Relaxed structures from a DFT study of the ligand transfer F* + AlCl2(CH3) → Cl* + AlFCl(CH3), which hands Cl to a top Sn atom (originally bonded to 6 F) on SnF4(001)

They can include metastable forms and reference structures, such as a clean host or a free molecule. Learned potentials proposed many of the starting structures, and made any amorphous part.

A slab (AlCCl2F120H3Sn30), relaxed in r2SCAN+rVV10 with the first 40 atoms held:
157
Lattice="12.8433 0 0 0.0001 12.8432 0 0 0 27.5" pbc="T T F"
F 6.421 -0.001 6
F 2.568 1.284 6
F 11.558 2.568 6
F 7.705 3.852 6
F 3.853 5.136 6
F 0 6.421 6
F 8.99 7.705 6
F 5.137 8.99 6
F 1.284 10.274 6
F 10.274 11.558 6
Sn 6.421 -0.001 7.871
F 4.495 0.642 7.851
F 10.916 0.641 7.852
Sn 2.568 1.284 7.872
F 0.641 1.926 7.852
F 7.064 1.926 7.851
Sn 11.558 2.568 7.872
F 3.21 3.21 7.852
F 9.632 3.211 7.852
Sn 7.705 3.852 7.871
F 5.779 4.495 7.852
F 12.201 4.494 7.852
Sn 3.852 5.137 7.871
F 1.926 5.779 7.852
F 8.348 5.779 7.852
Sn -0.001 6.421 7.871
F 4.495 7.063 7.851
F 10.916 7.063 7.852
Sn 8.99 7.705 7.872
F 0.642 8.347 7.852
F 7.063 8.348 7.852
Sn 5.137 8.989 7.871
F 3.21 9.632 7.852
F 9.633 9.632 7.852
Sn 1.284 10.274 7.872
F 5.779 10.916 7.852
F 12.201 10.916 7.852
Sn 10.274 11.558 7.872
F 1.927 12.2 7.852
F 8.348 12.2 7.852
F 2.569 1.282 9.761
F 8.985 1.281 9.808
F 5.137 2.563 9.814
F 11.559 2.567 9.761
F 1.283 3.85 9.806
F 7.704 3.851 9.761
F 3.852 5.137 9.761
F 10.275 5.139 9.81
F 0.001 6.422 9.761
F 6.42 6.424 9.809
F 2.571 7.712 9.819
F 8.989 7.707 9.761
F 5.137 8.991 9.761
F 11.561 8.989 9.816
F 1.285 10.274 9.761
F 7.701 10.278 9.815
F 3.854 11.557 9.844
F 10.273 11.558 9.762
F 0.006 12.841 9.81
F 6.421 12.842 9.761
Sn -0.001 -0.001 11.699
F 4.502 0.639 11.717
F 10.915 0.639 11.69
Sn 8.99 1.285 11.698
F 0.647 1.924 11.704
F 7.06 1.917 11.711
Sn 5.137 2.568 11.704
F 3.208 3.206 11.699
F 9.627 3.213 11.691
Sn 1.284 3.854 11.695
F 5.781 4.495 11.694
F 12.201 4.498 11.698
Sn 10.274 5.137 11.701
F 1.924 5.78 11.696
F 8.349 5.782 11.697
Sn 6.421 6.421 11.699
F 4.497 7.068 11.706
F 10.92 7.062 11.702
Sn 2.568 7.706 11.709
F 7.059 8.348 11.706
F 0.644 8.352 11.71
Sn 11.559 8.989 11.706
F 3.207 9.634 11.725
F 9.633 9.631 11.697
Sn 7.706 10.274 11.705
F 5.78 10.92 11.725
F 12.211 10.912 11.703
Sn 3.853 11.559 11.735
F 1.925 12.196 11.72
F 8.337 12.205 11.714
F 12.83 0.006 13.588
F 2.607 1.259 13.646
F 8.998 1.288 13.587
F 5.142 2.589 13.592
F 11.539 2.58 13.622
F 1.282 3.855 13.585
F 7.716 3.857 13.636
F 3.847 5.134 13.632
F 10.273 5.136 13.591
F 6.424 6.415 13.589
F 2.565 7.692 13.598
F 9.001 7.69 13.643
F 11.554 8.989 13.596
F 7.72 10.263 13.593
F 10.294 11.549 13.625
F 3.847 11.56 13.628
F 0 6.433 13.655
F 5.122 9.009 13.658
F 1.287 10.268 13.695
F 6.372 12.834 13.718
F 10.919 0.642 15.537
Sn 2.565 1.275 15.535
F 0.641 1.937 15.493
F 7.087 1.913 15.539
Sn 11.561 2.57 15.511
F 3.19 3.211 15.536
Sn 7.706 3.85 15.525
F 5.778 4.481 15.543
F 12.199 4.497 15.547
Sn 3.849 5.128 15.522
Sn 0 6.426 15.545
F 4.502 7.046 15.542
Sn 8.987 7.705 15.532
F 7.063 8.336 15.524
Sn 5.131 8.981 15.547
Sn 10.28 11.557 15.514
F 1.858 12.226 15.548
F 8.353 12.206 15.498
F 4.536 0.763 15.62
F 9.634 3.214 15.566
F 1.927 5.784 15.564
F 8.349 5.773 15.576
F 10.913 7.06 15.57
F 0.63 8.354 15.596
F 3.192 9.57 15.582
F 9.633 9.633 15.552
Sn 1.296 10.279 15.586
F 5.838 10.893 15.581
F 12.197 10.909 15.585
Sn 6.415 12.832 15.608
F 2.468 1.358 17.403
F 11.578 2.551 17.384
F 7.679 3.811 17.399
F 3.862 5.106 17.395
F 12.84 6.4 17.417
F 8.975 7.722 17.404
F 5.184 8.915 17.413
F 10.223 11.588 17.388
F 3.861 11.678 17.425
F 1.249 10.284 17.458
Cl 6.643 0.026 17.915
Al 4.334 12.033 19.001
H 4.096 1.716 19.325
C 3.886 0.823 19.913
Cl 5.034 10.397 20.097
H 2.823 0.848 20.162
H 4.444 0.885 20.85

A slab (AlCCl2F120H3Sn30), relaxed in r2SCAN+rVV10 with the first 40 atoms held:
157
Lattice="12.8433 0 0 0.0001 12.8432 0 0 0 27.5" pbc="T T F"
F 6.421 -0.001 6
F 2.568 1.284 6
F 11.558 2.568 6
F 7.705 3.852 6
F 3.853 5.136 6
F 0 6.421 6
F 8.99 7.705 6
F 5.137 8.99 6
F 1.284 10.274 6
F 10.274 11.558 6
Sn 6.421 -0.001 7.871
F 4.495 0.642 7.851
F 10.916 0.641 7.852
Sn 2.568 1.284 7.872
F 0.641 1.926 7.852
F 7.064 1.926 7.851
Sn 11.558 2.568 7.872
F 3.21 3.21 7.852
F 9.632 3.211 7.852
Sn 7.705 3.852 7.871
F 5.779 4.495 7.852
F 12.201 4.494 7.852
Sn 3.852 5.137 7.871
F 1.926 5.779 7.852
F 8.348 5.779 7.852
Sn -0.001 6.421 7.871
F 4.495 7.063 7.851
F 10.916 7.063 7.852
Sn 8.99 7.705 7.872
F 0.642 8.347 7.852
F 7.063 8.348 7.852
Sn 5.137 8.989 7.871
F 3.21 9.632 7.852
F 9.633 9.632 7.852
Sn 1.284 10.274 7.872
F 5.779 10.916 7.852
F 12.201 10.916 7.852
Sn 10.274 11.558 7.872
F 1.927 12.2 7.852
F 8.348 12.2 7.852
F 2.57 1.283 9.761
F 8.993 1.283 9.831
F 5.146 2.565 9.774
F 11.561 2.568 9.762
F 7.71 3.849 9.761
F 1.276 3.86 9.813
F 3.855 5.135 9.761
F 10.275 5.137 9.835
F 6.43 6.434 9.82
F 12.839 6.423 9.762
F 2.559 7.69 9.818
F 8.992 7.705 9.762
F 5.135 8.992 9.761
F 11.558 8.991 9.835
F 1.28 10.276 9.761
F 7.71 10.271 9.823
F 3.853 11.559 9.766
F 10.268 11.559 9.762
F 6.421 12.842 9.76
F 12.831 12.842 9.82
Sn 12.841 0.001 11.711
F 4.503 0.638 11.672
F 10.916 0.642 11.72
Sn 8.991 1.283 11.721
F 0.666 1.919 11.711
F 7.061 1.914 11.711
Sn 5.139 2.569 11.662
F 3.211 3.204 11.676
F 9.653 3.203 11.729
Sn 1.287 3.853 11.704
F 5.794 4.494 11.669
F 12.204 4.49 11.722
Sn 10.278 5.136 11.725
F 1.927 5.78 11.718
F 8.35 5.77 11.728
Sn 6.422 6.42 11.711
F 4.494 7.06 11.715
F 10.916 7.064 11.727
Sn 2.567 7.706 11.708
F 7.059 8.346 11.721
F 0.641 8.36 11.727
Sn 11.555 8.992 11.725
F 3.199 9.629 11.664
F 9.63 9.638 11.722
Sn 7.702 10.274 11.713
F 5.778 10.927 11.696
F 12.181 10.924 11.729
Sn 3.849 11.555 11.654
F 1.925 12.209 11.682
F 8.314 12.211 11.73
F 5.144 2.638 13.543
F 3.812 11.493 13.533
F 0.004 0.02 13.599
F 9.004 1.277 13.608
F 1.308 3.84 13.591
F 10.296 5.127 13.614
F 6.416 6.391 13.599
F 2.569 7.73 13.597
F 11.54 8.997 13.614
F 7.69 10.277 13.599
F 2.745 1.229 13.699
F 11.673 2.536 13.736
F 7.761 3.786 13.71
F 3.856 5.108 13.683
F 0.019 6.428 13.691
F 8.971 7.698 13.693
F 5.123 9.003 13.691
F 1.23 10.361 13.716
F 10.182 11.596 13.728
F 6.202 0.081 13.805
F 10.929 0.646 15.646
Sn 2.831 1.214 15.584
Sn 11.721 2.53 15.621
Sn 7.787 3.774 15.597
F 5.819 4.426 15.587
F 12.307 4.485 15.627
Sn 3.885 5.106 15.569
F 8.369 5.732 15.606
F 1.977 5.857 15.624
Sn 0.026 6.453 15.578
F 4.493 7.057 15.595
F 10.916 7.063 15.59
Sn 8.965 7.685 15.582
F 7.011 8.262 15.628
F 0.626 8.402 15.6
Sn 5.099 9.016 15.579
F 9.54 9.646 15.625
F 3.165 9.704 15.583
Sn 1.21 10.365 15.603
Sn 10.124 11.604 15.614
Sn 6.156 0.072 15.692
F 7.335 1.799 15.704
F 0.85 1.893 15.725
F 9.768 3.23 15.666
F 2.962 3.276 15.677
F 6.007 10.837 15.66
F 12.074 10.906 15.653
F 8.172 12.236 15.704
F 1.645 12.363 15.717
F 4.089 12.415 15.823
F 4.853 1.738 15.865
F 3.929 5.094 17.446
F 11.732 2.524 17.495
F 7.711 3.818 17.474
F 0.001 6.46 17.452
F 8.992 7.675 17.455
F 5.042 9.017 17.454
F 1.262 10.325 17.475
F 10.125 11.611 17.489
F 2.924 1.22 17.6
Cl 6.131 0.001 18.064
H 5.346 3.273 18.713
Al 4.106 1.074 18.964
C 4.765 2.787 19.499
H 3.952 3.463 19.771
Cl 3.379 12.338 20.099
H 5.414 2.678 20.37

A slab (AlCCl2F120H3Sn30), relaxed in r2SCAN+rVV10 with the first 40 atoms held:
157
Lattice="12.8433 0 0 0.0001 12.8432 0 0 0 27.5" pbc="T T F"
F 6.421 -0.001 6
F 2.568 1.284 6
F 11.558 2.568 6
F 7.705 3.852 6
F 3.853 5.136 6
F 0 6.421 6
F 8.99 7.705 6
F 5.137 8.99 6
F 1.284 10.274 6
F 10.274 11.558 6
Sn 6.421 -0.001 7.871
F 4.495 0.642 7.851
F 10.916 0.641 7.852
Sn 2.568 1.284 7.872
F 0.641 1.926 7.852
F 7.064 1.926 7.851
Sn 11.558 2.568 7.872
F 3.21 3.21 7.852
F 9.632 3.211 7.852
Sn 7.705 3.852 7.871
F 5.779 4.495 7.852
F 12.201 4.494 7.852
Sn 3.852 5.137 7.871
F 1.926 5.779 7.852
F 8.348 5.779 7.852
Sn -0.001 6.421 7.871
F 4.495 7.063 7.851
F 10.916 7.063 7.852
Sn 8.99 7.705 7.872
F 0.642 8.347 7.852
F 7.063 8.348 7.852
Sn 5.137 8.989 7.871
F 3.21 9.632 7.852
F 9.633 9.632 7.852
Sn 1.284 10.274 7.872
F 5.779 10.916 7.852
F 12.201 10.916 7.852
Sn 10.274 11.558 7.872
F 1.927 12.2 7.852
F 8.348 12.2 7.852
F 2.567 1.285 9.761
F 8.992 1.267 9.78
F 5.127 2.556 9.783
F 11.568 2.564 9.761
F 7.709 3.847 9.762
F 1.286 3.85 9.83
F 3.849 5.134 9.761
F 10.291 5.147 9.809
F 0.002 6.422 9.762
F 6.417 6.445 9.801
F 2.563 7.696 9.826
F 8.991 7.712 9.761
F 5.135 8.996 9.761
F 11.56 8.988 9.836
F 1.281 10.276 9.762
F 7.704 10.276 9.827
F 3.849 11.567 9.822
F 10.269 11.556 9.762
F 0.007 12.839 9.831
F 6.418 12.84 9.76
F 5.772 4.504 11.633
F 4.485 0.648 11.715
F 10.916 0.636 11.688
Sn 8.997 1.282 11.669
F 0.67 1.918 11.74
F 7.061 1.891 11.673
Sn 5.142 2.569 11.671
F 3.21 3.186 11.725
F 9.666 3.201 11.655
Sn 1.287 3.853 11.719
F 12.203 4.497 11.719
Sn 10.276 5.136 11.699
F 1.936 5.778 11.72
F 8.359 5.804 11.666
Sn 6.423 6.42 11.691
F 4.501 7.075 11.726
F 10.919 7.059 11.727
Sn 2.567 7.708 11.716
F 7.051 8.348 11.723
F 0.639 8.352 11.734
Sn 11.555 8.99 11.726
F 3.199 9.63 11.689
F 9.623 9.619 11.717
Sn 7.701 10.274 11.716
F 5.781 10.931 11.718
F 12.19 10.917 11.727
Sn 3.85 11.559 11.711
F 1.929 12.223 11.734
F 8.319 12.211 11.731
Sn -0.001 12.841 11.722
F 7.777 3.877 13.48
F 12.81 0.024 13.607
F 9.019 1.324 13.554
F 5.239 2.665 13.55
F 1.29 3.861 13.605
F 10.25 5.115 13.592
F 6.437 6.367 13.582
F 2.571 7.719 13.604
F 11.514 8.978 13.614
F 7.705 10.255 13.602
F 3.806 11.472 13.591
F 11.592 2.574 13.709
F 3.876 5.113 13.673
F 0.01 6.418 13.698
F 8.939 7.622 13.714
F 5.148 9.04 13.725
F 1.213 10.329 13.725
F 10.208 11.562 13.683
F 6.142 0.023 13.806
F 2.843 1.214 13.886
Sn 7.769 3.764 15.362
F 7.35 1.836 15.47
F 5.873 4.43 15.541
F 8.187 12.254 15.544
F 10.88 0.651 15.603
Sn 11.707 2.521 15.591
F 9.687 3.262 15.642
F 12.262 4.489 15.618
Sn 3.88 5.115 15.559
Sn 0.018 6.443 15.586
F 10.89 7.028 15.596
F 4.498 7.063 15.554
Sn 8.954 7.668 15.598
F 7.004 8.229 15.65
F 0.598 8.389 15.593
Sn 5.096 9.025 15.611
F 9.532 9.618 15.62
F 3.161 9.685 15.613
Sn 1.199 10.358 15.614
Sn 10.112 11.594 15.568
Sn 6.142 0.066 15.695
F 0.776 1.906 15.658
F 2.986 3.321 15.682
F 8.329 5.658 15.709
F 1.98 5.872 15.654
F 12.055 10.901 15.656
F 1.656 12.317 15.709
Sn 2.834 1.213 15.775
F 6.057 10.821 15.774
F 4.908 1.739 15.915
F 4.153 12.39 15.982
F 7.557 3.532 17.373
F 4.075 5.14 17.427
F 10.049 11.614 17.443
F 11.582 2.552 17.46
F 12.825 6.447 17.459
F 8.973 7.619 17.47
F 5.04 8.949 17.485
F 1.221 10.261 17.486
F 2.679 1.326 17.641
Cl 6.655 0.252 18.008
Al 7.098 2.54 18.805
H 4.588 2.885 18.784
C 5.395 3.074 19.493
H 5.378 4.139 19.735
Cl 8.898 2.163 19.77
H 5.171 2.518 20.406

A slab (AlCCl2F120H3Sn30), relaxed in r2SCAN+rVV10 with the first 40 atoms held:
157
Lattice="12.8433 0 0 0.0001 12.8432 0 0 0 27.5" pbc="T T F"
F 6.421 -0.001 6
F 2.568 1.284 6
F 11.558 2.568 6
F 7.705 3.852 6
F 3.853 5.136 6
F 0 6.421 6
F 8.99 7.705 6
F 5.137 8.99 6
F 1.284 10.274 6
F 10.274 11.558 6
Sn 6.421 -0.001 7.871
F 4.495 0.642 7.851
F 10.916 0.641 7.852
Sn 2.568 1.284 7.872
F 0.641 1.926 7.852
F 7.064 1.926 7.851
Sn 11.558 2.568 7.872
F 3.21 3.21 7.852
F 9.632 3.211 7.852
Sn 7.705 3.852 7.871
F 5.779 4.495 7.852
F 12.201 4.494 7.852
Sn 3.852 5.137 7.871
F 1.926 5.779 7.852
F 8.348 5.779 7.852
Sn -0.001 6.421 7.871
F 4.495 7.063 7.851
F 10.916 7.063 7.852
Sn 8.99 7.705 7.872
F 0.642 8.347 7.852
F 7.063 8.348 7.852
Sn 5.137 8.989 7.871
F 3.21 9.632 7.852
F 9.633 9.632 7.852
Sn 1.284 10.274 7.872
F 5.779 10.916 7.852
F 12.201 10.916 7.852
Sn 10.274 11.558 7.872
F 1.927 12.2 7.852
F 8.348 12.2 7.852
F 6.421 0.001 9.761
F 2.569 1.285 9.762
F 8.986 1.283 9.822
F 5.14 2.569 9.818
F 11.558 2.569 9.761
F 1.285 3.862 9.823
F 7.705 3.851 9.761
F 3.852 5.135 9.761
F 10.277 5.136 9.82
F 6.42 6.415 9.802
F 12.842 6.422 9.761
F 2.561 7.701 9.83
F 8.992 7.705 9.761
F 5.137 8.99 9.761
F 11.566 8.988 9.821
F 1.283 10.274 9.761
F 7.711 10.281 9.806
F 3.852 11.563 9.802
F 10.275 11.558 9.762
F -0.001 12.842 9.812
Sn 0 0.001 11.701
F 4.501 0.642 11.706
F 10.916 0.641 11.702
Sn 8.99 1.285 11.712
F 0.637 1.929 11.699
F 7.06 1.917 11.72
Sn 5.137 2.571 11.708
F 3.212 3.219 11.707
F 9.631 3.212 11.707
Sn 1.284 3.855 11.713
F 5.781 4.496 11.708
F 12.202 4.503 11.715
Sn 10.274 5.137 11.71
F 1.92 5.786 11.731
F 8.348 5.779 11.699
Sn 6.423 6.422 11.691
F 4.492 7.049 11.694
F 10.918 7.063 11.711
Sn 2.57 7.708 11.72
F 0.642 8.341 11.728
F 7.069 8.346 11.679
Sn 11.56 8.99 11.71
F 3.203 9.636 11.69
F 9.633 9.632 11.699
Sn 7.707 10.275 11.696
F 5.784 10.928 11.692
F 12.21 10.913 11.709
Sn 3.854 11.562 11.691
F 1.925 12.197 11.701
F 8.34 12.203 11.716
F 12.839 0.001 13.591
F 2.55 1.283 13.63
F 8.999 1.288 13.6
F 5.13 2.572 13.596
F 1.281 3.846 13.602
F 10.267 5.142 13.6
F 6.428 6.439 13.581
F 2.603 7.726 13.616
F 5.125 8.977 13.551
F 11.543 8.99 13.599
F 7.695 10.246 13.585
F 3.862 11.553 13.579
F 10.267 11.556 13.635
F 11.556 2.575 13.654
F 7.707 3.861 13.652
F 3.841 5.16 13.666
F 0.002 6.433 13.701
F 8.977 7.7 13.654
F 1.306 10.24 13.668
F 6.425 12.812 13.739
Sn 5.119 8.967 15.438
F 4.474 0.61 15.525
Sn 2.558 1.275 15.521
Sn 11.553 2.572 15.544
F 3.209 3.196 15.543
Sn 7.695 3.851 15.542
F 5.771 4.49 15.544
F 4.593 7.042 15.538
Sn 8.983 7.705 15.542
F 3.287 9.782 15.536
F 12.202 10.907 15.526
Sn 10.284 11.555 15.525
F 1.899 12.201 15.537
F 10.921 0.64 15.555
F 0.637 1.931 15.57
F 7.058 1.923 15.556
F 9.625 3.215 15.565
F 12.191 4.498 15.579
Sn 3.839 5.13 15.555
F 1.913 5.751 15.575
F 8.331 5.785 15.575
Sn 0.002 6.425 15.592
F 10.904 7.062 15.594
F 0.607 8.361 15.58
F 7.035 8.359 15.558
F 9.621 9.632 15.553
Sn 1.29 10.26 15.558
F 5.807 10.848 15.563
F 8.36 12.193 15.559
Sn 6.418 12.827 15.629
F 2.584 1.256 17.394
F 11.542 2.56 17.416
F 7.69 3.843 17.414
F 3.872 5.079 17.418
F 8.935 7.738 17.413
F 2.809 7.959 17.4
F 5.176 8.98 17.392
F 1.225 10.358 17.423
F 10.288 11.545 17.399
F 12.808 6.405 17.46
Cl 6.377 12.795 17.894
Al 3.795 8.527 18.66
H 3.419 11.056 18.746
C 3.457 10.244 19.477
Cl 4.71 6.987 19.756
H 2.51 10.264 20.02
H 4.249 10.475 20.193

A slab (AlCCl2F120H3Sn30), relaxed in r2SCAN+rVV10 with the first 40 atoms held:
157
Lattice="12.8433 0 0 0.0001 12.8432 0 0 0 27.5" pbc="T T F"
F 6.421 -0.001 6
F 2.568 1.284 6
F 11.558 2.568 6
F 7.705 3.852 6
F 3.853 5.136 6
F 0 6.421 6
F 8.99 7.705 6
F 5.137 8.99 6
F 1.284 10.274 6
F 10.274 11.558 6
Sn 6.421 -0.001 7.871
F 4.495 0.642 7.851
F 10.916 0.641 7.852
Sn 2.568 1.284 7.872
F 0.641 1.926 7.852
F 7.064 1.926 7.851
Sn 11.558 2.568 7.872
F 3.21 3.21 7.852
F 9.632 3.211 7.852
Sn 7.705 3.852 7.871
F 5.779 4.495 7.852
F 12.201 4.494 7.852
Sn 3.852 5.137 7.871
F 1.926 5.779 7.852
F 8.348 5.779 7.852
Sn -0.001 6.421 7.871
F 4.495 7.063 7.851
F 10.916 7.063 7.852
Sn 8.99 7.705 7.872
F 0.642 8.347 7.852
F 7.063 8.348 7.852
Sn 5.137 8.989 7.871
F 3.21 9.632 7.852
F 9.633 9.632 7.852
Sn 1.284 10.274 7.872
F 5.779 10.916 7.852
F 12.201 10.916 7.852
Sn 10.274 11.558 7.872
F 1.927 12.2 7.852
F 8.348 12.2 7.852
F 6.418 0.001 9.761
F 2.569 1.283 9.762
F 8.984 1.282 9.815
F 5.135 2.562 9.826
F 11.559 2.567 9.761
F 7.704 3.849 9.761
F 1.283 3.85 9.821
F 3.851 5.133 9.761
F 10.277 5.135 9.812
F -0.001 6.422 9.761
F 6.425 6.411 9.794
F 2.558 7.706 9.812
F 8.994 7.706 9.761
F 5.136 8.991 9.762
F 11.569 8.993 9.816
F 1.284 10.276 9.761
F 7.707 10.283 9.795
F 3.848 11.564 9.825
F 10.276 11.559 9.762
F 0.007 12.836 9.819
Sn 0 0 11.708
F 4.494 0.639 11.73
F 10.917 0.645 11.693
Sn 8.99 1.284 11.705
F 0.648 1.925 11.706
F 7.06 1.917 11.719
Sn 5.136 2.566 11.715
F 3.213 3.217 11.715
F 9.633 3.211 11.7
Sn 1.284 3.852 11.711
F 5.778 4.496 11.705
F 12.203 4.502 11.713
Sn 10.274 5.137 11.703
F 1.919 5.779 11.704
F 8.347 5.777 11.694
Sn 6.422 6.419 11.684
F 4.491 7.045 11.673
F 10.925 7.06 11.7
Sn 2.568 7.701 11.702
F 0.645 8.349 11.726
F 7.071 8.343 11.667
Sn 11.56 8.989 11.706
F 3.194 9.633 11.699
F 9.632 9.634 11.687
Sn 7.707 10.274 11.685
F 5.785 10.93 11.696
F 12.22 10.91 11.722
Sn 3.852 11.555 11.715
F 1.927 12.199 11.73
F 8.33 12.205 11.71
F 5.129 8.963 13.522
F 12.834 0.02 13.596
F 8.999 1.297 13.594
F 5.137 2.59 13.603
F 11.566 2.585 13.642
F 1.289 3.861 13.601
F 7.715 3.867 13.635
F 10.273 5.148 13.593
F 6.415 6.441 13.575
F 2.597 7.678 13.591
F 8.981 7.696 13.623
F 11.533 8.976 13.594
F 7.691 10.243 13.574
F 3.868 11.524 13.606
F 10.253 11.57 13.598
F 2.58 1.29 13.676
F 3.845 5.175 13.686
F 0.023 6.445 13.703
F 1.323 10.248 13.738
F 6.404 12.84 13.736
Sn 5.13 8.989 15.407
F 12.194 10.924 15.44
F 10.906 0.657 15.54
Sn 11.565 2.578 15.532
Sn 7.71 3.858 15.524
F 5.786 4.502 15.54
Sn 8.988 7.715 15.51
F 7.036 8.357 15.511
F 3.191 9.483 15.491
F 9.621 9.637 15.525
F 5.782 10.873 15.507
Sn 10.291 11.563 15.489
F 8.358 12.181 15.512
F 4.504 0.67 15.583
Sn 2.573 1.286 15.568
F 0.642 1.923 15.57
F 7.081 1.932 15.553
F 3.198 3.226 15.573
F 9.641 3.237 15.555
F 12.22 4.5 15.56
Sn 3.856 5.144 15.573
F 1.94 5.807 15.635
F 8.334 5.794 15.557
Sn 0.004 6.438 15.592
F 4.572 7.074 15.611
F 10.903 7.063 15.58
F 0.607 8.372 15.638
Sn 1.298 10.289 15.633
F 1.935 12.21 15.553
Sn 6.426 12.838 15.627
F 2.563 1.322 17.439
F 11.545 2.568 17.405
F 7.701 3.858 17.399
F 3.931 5.102 17.441
F 8.915 7.751 17.382
F 5.301 9.035 17.369
F 10.284 11.552 17.364
F 12.771 6.379 17.459
F 0.96 10.462 17.462
F 3.632 10.99 17.533
Cl 6.488 12.79 17.891
Cl 2.653 8.08 18.342
Al 4.01 9.712 18.574
H 5.857 10.564 20.091
C 4.898 10.062 20.242
H 5.091 9.139 20.792
H 4.292 10.706 20.883
